First-principles data

RbAg2H3 [Immm] by DFT (r2SCAN) => electron effective mass 0.24 m_e
ZrNbAlC [#187] by SevenNet-0 (machine-learned potential) => elastic Debye temperature 388.1 K
SrBaNH [R3m] by DFT-PBEsol => formation energy -0.7 eV/atom
CuSbTe [#31] by DFT-PBEsol => resistivity at 300 K 31 μΩ cm